{"compound": "ZrNi4Cu", "space_group": "F-43m", "system": "neutral Vac_Ni center, 24 atoms/cell", "method": "DFT (LDA)", "density of states N(E) averaged over approximately EF ± 0.4 eV [states/eV per atom]": 0.809}
{"compound": "IrIn2", "space_group": "Fm-3m", "method": "MS-PBEl", "density of states N(E) averaged over approximately EF ± 0.4 eV [states/eV per atom]": 0.473}
{"compound": "La2Ir3CuAl4", "space_group": "C222", "system": "neutral Al interstitial, 30-atom cell", "method": "r2SCAN+SOC", "density of states N(E) averaged over approximately EF ± 0.4 eV [states/eV per atom]": 0.579}
{"compound": "LaIrPdAs2", "space_group": "P4/nmm", "system": "Zr_La center, site fraction 1/8", "method": "BEEF-vdW", "density of states N(E) averaged over approximately EF ± 0.4 eV [states/eV per atom]": 0.466}
{"compound": "Y2Ge2Bi", "space_group": "P4/mbm", "method": "TM", "density of states N(E) averaged over approximately EF ± 0.4 eV [states/eV per atom]": 0.563}
{"compound": "TaMoS4", "space_group": "R3m", "system": "neutral Vac_S center (site 4 of 4), 24 atoms/cell", "method": "r2SCAN+D3(BJ)-ATM+SOC", "density of states N(E) averaged over approximately EF ± 0.4 eV [states/eV per atom]": 0.404}
{"compound": "TiCoGe2", "space_group": "P4/nmm", "method": "vdW-DF-cx", "density of states N(E) averaged over approximately EF ± 0.4 eV [states/eV per atom]": 0.644}
{"compound": "ScRuSi", "space_group": "P-62m", "system": "Sn_Si center (9-fold site), site fraction 1/9", "method": "DFT (r2SCAN)", "density of states N(E) averaged over approximately EF ± 0.4 eV [states/eV per atom]": 0.283}
{"compound": "GeSbTe3", "system": "sheet", "method": "hybrid DFT (HSE06)", "density of states N(E) averaged over approximately EF ± 0.4 eV [states/eV per atom]": 0.423}
{"compound": "Rb2PdF5", "space_group": "P4/mmm", "system": "neutral Vac_F center (6-fold site), 32 atoms/cell", "method": "rev-vdW-DF2", "density of states N(E) averaged over approximately EF ± 0.4 eV [states/eV per atom]": 0.097}
{"compound": "SrCaBi6", "space_group": "P4/mmm", "method": "hybrid DFT (HSE06)", "remark": "doubtful", "density of states N(E) averaged over approximately EF ± 0.4 eV [states/eV per atom]": 0.471}
{"compound": "Nb2Mn3Pt", "space_group": "P63/mmc", "method": "DFT (r2SCAN)", "density of states N(E) averaged over approximately EF ± 0.4 eV [states/eV per atom]": 0.916}
{"compound": "Sc2NiAl8", "space_group": "P4/mmm", "system": "Zr_Sc center, site fraction 1/8", "method": "DFT-PBEsol", "density of states N(E) averaged over approximately EF ± 0.4 eV [states/eV per atom]": 0.331}
{"compound": "ZrTi2N3", "space_group": "P-3m1", "system": "C_N center (site 2 of 4), site fraction 1/24", "method": "DFT-PBEsol", "density of states N(E) averaged over approximately EF ± 0.4 eV [states/eV per atom]": 0.366}
{"compound": "Co5Pt7", "space_group": "Cm", "method": "DFT-PBEsol", "density of states N(E) averaged over approximately EF ± 0.4 eV [states/eV per atom]": 1.112, "spin polarization around the Fermi energy [%]": -40.20, "maximum local spin moment [μB]": 1.885}
{"compound": "Y2Cr2CSi2", "space_group": "C2/m", "system": "Ge substituting for Si, 1 in 8", "method": "DFT (r2SCAN)", "density of states N(E) averaged over approximately EF ± 0.4 eV [states/eV per atom]": 0.456}
{"compound": "orthorhombic Cu2GeSe3", "space_group": "Imm2", "method": "DFT (LDA)", "density of states N(E) averaged over approximately EF ± 0.4 eV [states/eV per atom]": 0.219}
{"compound": "TaVMo8Si6", "space_group": "C2", "system": "neutral vanadium antisite on the silicon site (next to 8 Mo and 2 Si), 32 atoms/cell", "method": "HISS", "density of states N(E) averaged over approximately EF ± 0.4 eV [states/eV per atom]": 0.482}
{"compound": "BaSrAl4", "space_group": "F-43m", "method": "r2SCAN+SOC", "density of states N(E) averaged over approximately EF ± 0.4 eV [states/eV per atom]": 0.473}
{"compound": "BaZn2Sb2", "space_group": "I4/mmm", "system": "Te_Sb center, site fraction 1/10", "method": "BEEF-vdW", "density of states N(E) averaged over approximately EF ± 0.4 eV [states/eV per atom]": 0.157}
{"compound": "Ca2Cu6P5", "space_group": "I4/mmm", "system": "neutral P vacancy (site 1 of 3), 26-atom cell", "method": "DFT-PBEsol", "density of states N(E) averaged over approximately EF ± 0.4 eV [states/eV per atom]": 0.239}
{"compound": "TaNb2SiC4", "space_group": "P3m1", "system": "N_C center (next to 3 Nb and 1 Si), site fraction 1/16", "method": "r2SCAN+SOC", "density of states N(E) averaged over approximately EF ± 0.4 eV [states/eV per atom]": 0.402}
{"compound": "Sr2PdZnAl6", "space_group": "R-3", "system": "Si_Al center, site fraction 1/24", "method": "hybrid DFT (HSE06)", "density of states N(E) averaged over approximately EF ± 0.4 eV [states/eV per atom]": 0.247}
{"compound": "Ir7Ga", "space_group": "Fm-3m", "system": "Zn substituting for Ga, 1 in 4", "method": "DFT (r2SCAN)", "density of states N(E) averaged over approximately EF ± 0.4 eV [states/eV per atom]": 0.756}
{"compound": "Hf2CSi", "space_group": "P63/mmc", "system": "Ge_Si center, site fraction 1/8", "method": "DFT-PBEsol", "density of states N(E) averaged over approximately EF ± 0.4 eV [states/eV per atom]": 0.339}
{"compound": "UFe6Ge6", "space_group": "P6/mmm", "method": "DFT-PBEsol", "density of states N(E) averaged over approximately EF ± 0.4 eV [states/eV per atom]": 1.281, "maximum local spin moment [μB]": 1.403}
{"compound": "Ba2CaTaO6", "space_group": "C2/m", "system": "K_Ca center, site fraction 1/4", "method": "r2SCAN-L", "density of states N(E) averaged over approximately EF ± 0.4 eV [states/eV per atom]": 0.982}
{"compound": "Ba2AgHg3Ga6", "space_group": "P-6m2", "method": "DFT (r2SCAN)", "density of states N(E) averaged over approximately EF ± 0.4 eV [states/eV per atom]": 0.343, "frequency of the highest optical mode at Γ in the computed cell [cm^-1]": 174.0}
{"compound": "Y4Co3Zn", "space_group": "Pmm2", "method": "DFT-PBEsol", "remark": "doubtful: it relaxed to a cell whose proportions differ from the given one's by over 8%", "density of states N(E) averaged over approximately EF ± 0.4 eV [states/eV per atom]": 1.022, "spin polarization around the Fermi energy [%]": -15.18, "maximum local spin moment [μB]": 0.756}
{"compound": "Sc2Cu3Ga", "space_group": "R-3m", "system": "Al substituting for Ga, 1 in 4", "method": "hybrid DFT (HSE06)", "density of states N(E) averaged over approximately EF ± 0.4 eV [states/eV per atom]": 0.480}
{"compound": "Ir3Cu", "space_group": "P4/mmm", "system": "neutral Cu vacancy, 32-atom cell", "method": "hybrid DFT (HSE06)", "density of states N(E) averaged over approximately EF ± 0.4 eV [states/eV per atom]": 0.614}
{"compound": "Ti6NO", "space_group": "R-3", "system": "F_O center, site fraction 1/4", "method": "hybrid DFT (HSE06)", "density of states N(E) averaged over approximately EF ± 0.4 eV [states/eV per atom]": 0.358}